{"formula": "Y₂CS", "sg": "R3m, #160", "case": "-1.5% (112̄0) biaxial strain", "xc": "MS1", "ΔE vs. the undeformed cell [meV/atom]": 6.722, "mean in-plane stress (negative in compression) [GPa]": -3.660}
{"formula": "BaCu₄As₂", "sg": "Cmmm, #65", "case": "+2.4% (100) biaxial strain", "xc": "PET-OMAD-S (machine-learned potential)", "ΔE vs. the undeformed cell [meV/atom]": 8.252, "mean in-plane stress (negative in compression) [GPa]": 3.031}